{"compound": "beta-Si₃N₄", "system": "+0.8% (11-20) biaxial strain", "method": "DFT (PBEsol)", "ε(0)": 8, "expt.": "unstrained Si3N4 (P63/m): static permittivity = 7.9 (ceramic, hot-pressed, at 10 GHz)"}
{"compound": "Ta₂MoHg intermetallic", "space_group": "Fm-3m, no. 225", "method": "r2SCAN meta-GGA", "remark": "without LO-TO splitting", "highest Γ-point phonon frequency [cm^-1]": 197}